Within transition-state theory on rev-vdW-DF2//r2SCAN+rVV10, the reaction [C4H9S]* + HfCl4 → Cl* + [C4H9S]HfCl3* at a full inhibitor layer of butanethiol (bound by BuSH → C4H9S* + ½ H2; 5.7 per nm²), less one molecule per cell, on Ru(0001), with a quarter layer of O in hcp hollows (2×2) (1.76 nm² cell, gas at 10 Pa) (remark: not checked against measurements; from a constrained structure, not a true saddle; the reference layer relaxed to a lower form; the top may be a constrained point on the way into the layer; with estimated vibrations) is found to have a log10 of the net rate per site in s⁻¹ at 150 °C, for this reaction in the absence of competing ones of -21.7, a log10 of the net rate per site in s⁻¹ at 250 °C, for this reaction in the absence of competing ones of -17.5 and a log10 of the net rate per site in s⁻¹ at 350 °C, for this reaction in the absence of competing ones of -14.8. Within transition-state theory on HSE06-D3(BJ)//r2SCAN+rVV10, the reaction N-H* + Ir(MeCp)(chd) → N-Ir(MeCp)(chd·H)* (Ir(MeCp)(chd) = (1,3-cyclohexadiene)(methylcyclopentadienyl)iridium) on amorphous Si3N4 surface with 4.3 NH2 nm⁻² and 4.3 NH nm⁻² (1.16 nm² surface unit cell, gas-phase pressure of 10 Pa) (remark: r2SCAN+rVV10 missed its lab check on sticking probabilities; its edge-sharing tetrahedra may be unusually reactive; one patch of a glass that a learned potential made; the product can fall back, so it assumes a further step that takes 1 s; the saddle may be that of another motion; the slab has a lower form; with estimated vibrations) is found to have a log10 of the net rate per site in s⁻¹ at 150 °C, for this reaction in the absence of competing ones of -16.0, a log10 of the net rate per site in s⁻¹ at 250 °C, for this reaction in the absence of competing ones of -15.2, a log10 of the net rate per site in s⁻¹ at 350 °C, for this reaction in the absence of competing ones of -15.2 and a log10 of the net rate per site in s⁻¹ at 450 °C, for this reaction in the absence of competing ones of -15.2. The reaction HfCl4 → HfCl3* + Cl* at a full inhibitor layer of benzoic acid (bound by PhCOOH → C7H5O2* + ½ H2; 2.0 per nm²) on bare W(110) (1.48 nm² cell, gas at 10 Pa) was studied in transition-state theory on rev-vdW-DF2//r2SCAN+rVV10 (remark: not checked against measurements; from a constrained structure, not a true saddle; no saddle was found; the inhibitors move aside, over an unknown barrier; the product can fall back, so it assumes a further step that takes 1 s; with estimated vibrations), where its log10 of the net rate per site in s⁻¹ at 150 °C, for this reaction in the absence of competing ones equals -7.1, its log10 of the net rate per site in s⁻¹ at 250 °C, for this reaction in the absence of competing ones equals -8.4 and its log10 of the net rate per site in s⁻¹ at 350 °C, for this reaction in the absence of competing ones equals -9.3. Within transition-state theory on ωB97M-V//r2SCAN+rVV10, the reaction O-H* + Al(iBu)3 → O-Al(iBu)2* + isobutane (Al(iBu)3 = triisobutylaluminium) at a full inhibitor layer of (dimethylamino)trimethylsilane (bound by SiMe3(NMe2) + H* → SiC3H9* + C2H7N; 0.7 per nm²) on methylated a-SiO2 (SiOCH model) with 2.8 Si-CH3 and 1.4 OH per nm² (1.45 nm² surface unit cell, gas-phase pressure of 10 Pa) (remark: not checked against measurements; one patch of a glass that a learned potential made; the slab may have a lower form; with estimated vibrations) is found to have a log10 of the net rate per site in s⁻¹ at 150 °C, for this reaction in the absence of competing ones of -11.2, a log10 of the net rate per site in s⁻¹ at 250 °C, for this reaction in the absence of competing ones of -9.8 and a log10 of the net rate per site in s⁻¹ at 350 °C, for this reaction in the absence of competing ones of -8.8. Within transition-state theory on rev-vdW-DF2//r2SCAN+rVV10, the reaction [C2H3O2]* + HfCpCl3 → Cl* + [C2H3O2]Hf(C5H5)Cl2* (HfCpCl3 = trichloro(cyclopentadienyl)hafnium) at a full inhibitor layer of acetic acid (bound by AcOH → C2H3O2* + ½ H2; 6.7 per nm²) on clean (111) surface of copper (1.48 nm² surface unit cell, gas-phase pressure of 10 Pa) (remark: not checked against measurements; the product can fall back, so it assumes a further step that takes 1 s; with estimated vibrations) is found to have a log10 of the net rate per site in s⁻¹ at 150 °C, for this reaction in the absence of competing ones of -10.8, a log10 of the net rate per site in s⁻¹ at 250 °C, for this reaction in the absence of competing ones of -9.1 and a log10 of the net rate per site in s⁻¹ at 350 °C, for this reaction in the absence of competing ones of -9.1. The reaction [C5H7O2]* + RuCpEt(CO)2 → [C5H7O2]Ru(C5H5)Et(CO)* + CO (RuCpEt(CO)2 = dicarbonyl(cyclopentadienyl)(ethyl)ruthenium) at a full inhibitor layer of acetylacetone (enol) (bound by Hacac → C5H7O2* + ½ H2; 3.4 per nm²), less one molecule per cell, on clean TiN(100) (1.78 nm² surface unit cell, gas-phase pressure of 10 Pa) was studied in transition-state theory on rev-vdW-DF2//r2SCAN+rVV10 (remark: not checked against measurements; from a constrained structure, not a true saddle; its electronic state is in doubt; other bonds change too; the final products' energy is unknown; with estimated vibrations), where its log10 of the net rate per site in s⁻¹ at 150 °C, for this reaction in the absence of competing ones equals -37.4, its log10 of the net rate per site in s⁻¹ at 250 °C, for this reaction in the absence of competing ones equals -30.6 and its log10 of the net rate per site in s⁻¹ at 350 °C, for this reaction in the absence of competing ones equals -26.0. Within transition-state theory on optB88-vdW//r2SCAN+rVV10, the reaction MoOCl4 → MoOCl3* + Cl* on OH-terminated amorphous HfO2 (6.7 OH nm⁻²) (1.19 nm² surface unit cell, gas-phase pressure of 10 Pa) (remark: r2SCAN+rVV10 missed its lab check on sticking probabilities; a lower path may exist; a proton moves first, over the path's highest saddle; includes a rearrangement of the surface; one patch of a glass that a learned potential made; other bonds change too) is found to have a log10 of the net rate per site in s⁻¹ at 150 °C, for this reaction in the absence of competing ones of 3.0, a log10 of the net rate per site in s⁻¹ at 250 °C, for this reaction in the absence of competing ones of 2.5, a log10 of the net rate per site in s⁻¹ at 350 °C, for this reaction in the absence of competing ones of 2.1 and a log10 of the net rate per site in s⁻¹ at 450 °C, for this reaction in the absence of competing ones of 1.3. The reaction Hf(NMe2)4 → C8H23HfN4* + H* (by C-H scission, on the surface's metal atoms; Hf(NMe2)4 = tetrakis(dimethylamido)hafnium) at a full inhibitor layer of aniline (bound by aniline → C6H6N* + ½ H2; 3.9 per nm²) on clean c-TaN(100), distorted (1.54 nm² surface unit cell, gas-phase pressure of 10 Pa) was studied in transition-state theory on optB88-vdW//r2SCAN+rVV10 (remark: not checked against measurements; a product has no bond to the surface, and might desorb; from a constrained structure, not a true saddle; its electronic state is in doubt; the ideal slab's distortion is peculiar to this cell; with estimated vibrations), where its log10 of the net rate per site in s⁻¹ at 150 °C, for this reaction in the absence of competing ones equals -28.6, its log10 of the net rate per site in s⁻¹ at 250 °C, for this reaction in the absence of competing ones equals -24.8 and its log10 of the net rate per site in s⁻¹ at 350 °C, for this reaction in the absence of competing ones equals -22.2. The reaction Hf(MeCp)2Me(OMe) → Hf(MeCp)2(OMe)* + Me* (Hf(MeCp)2Me(OMe) = methoxo(methyl)bis(methylcyclopentadienyl)hafnium) on clean C54-TiSi2(001) (1.57 nm² surface unit cell, gas-phase pressure of 10 Pa) was studied in transition-state theory on rev-vdW-DF2//r2SCAN+rVV10 (remark: this method missed its lab check on sticking probabilities; a lower, reacted state exists; its electronic state is in doubt; other bonds change too; the product can fall back, so it assumes a further step that takes 1 s; the saddle may be that of another motion; the slab has a lower form; with estimated vibrations), where its log10 of the net rate per site in s⁻¹ at 150 °C, for this reaction in the absence of competing ones equals 4.1, its log10 of the net rate per site in s⁻¹ at 250 °C, for this reaction in the absence of competing ones equals 4.1, its log10 of the net rate per site in s⁻¹ at 350 °C, for this reaction in the absence of competing ones equals 3.7 and its log10 of the net rate per site in s⁻¹ at 450 °C, for this reaction in the absence of competing ones equals 1.2. Within transition-state theory on optB88-vdW//r2SCAN+rVV10, the reaction C3H4F3S* → C3H4F3* + S* at a full inhibitor layer of CF3C2H4SH (bound by CF3C2H4SH → C3H4SF3* + ½ H2; 5.9 per nm²) on clean (110) surface of molybdenum (simulation cell cross-section 1.54 nm²) (remark: r2SCAN+rVV10 missed its lab check on layers' densities and losses; the loss may only thin the layer; the product can fall back, so it assumes a further step that takes 1 s; the products may lie far above their lowest places; the top and products are at different molecules of the layer; with estimated vibrations) is found to have a log10 of the net rate per site in s⁻¹ at 150 °C, for this reaction in the absence of competing ones of 3.0, a log10 of the net rate per site in s⁻¹ at 250 °C, for this reaction in the absence of competing ones of 2.4, a log10 of the net rate per site in s⁻¹ at 350 °C, for this reaction in the absence of competing ones of 2.0 and a log10 of the net rate per site in s⁻¹ at 450 °C, for this reaction in the absence of competing ones of 1.7. The reaction Ge-H* + B2H6 → Ge-B2H5* + H2 on dimerized (100) face of Si0.5Ge0.5 (2×1 reconstruction, every dimer atom singly H-terminated) (1.22 nm² surface unit cell, gas-phase pressure of 10 Pa) was studied in transition-state theory on ωB97M-V//r2SCAN+rVV10 (remark: r2SCAN+rVV10 missed its lab check on sticking probabilities; one random arrangement of the alloy; other bonds change too), where its log10 of the net rate per site in s⁻¹ at 150 °C, for this reaction in the absence of competing ones equals -12.4, its log10 of the net rate per site in s⁻¹ at 250 °C, for this reaction in the absence of competing ones equals -9.6, its log10 of the net rate per site in s⁻¹ at 350 °C, for this reaction in the absence of competing ones equals -7.7 and its log10 of the net rate per site in s⁻¹ at 450 °C, for this reaction in the absence of competing ones equals -6.3. Within transition-state theory on rev-vdW-DF2//r2SCAN+rVV10, the reaction O-[C6H11]* + Hf(NMe2)4 → O-Hf(NMe2)3* + [C6H11]NMe2* (Hf(NMe2)4 = tetrakis(dimethylamido)hafnium) at a full inhibitor layer of 3-hexyne (bound by hexyne + H* → C6H11*; 2.8 per nm²), less one molecule per cell, on wurtzite CoO(0001) with 5.7 bridging OH per nm² (a model of cobalt's native oxide) (1.40 nm² cell, gas at 10 Pa) (remark: not checked against measurements; an unconfirmed saddle; the product can fall back, so it assumes a further step that takes 1 s; this method nearly closes the oxide's gap; with estimated vibrations) is found to have a log10 of the net rate per site in s⁻¹ at 150 °C, for this reaction in the absence of competing ones of -18.1, a log10 of the net rate per site in s⁻¹ at 250 °C, for this reaction in the absence of competing ones of -17.7 and a log10 of the net rate per site in s⁻¹ at 350 °C, for this reaction in the absence of competing ones of -18.3.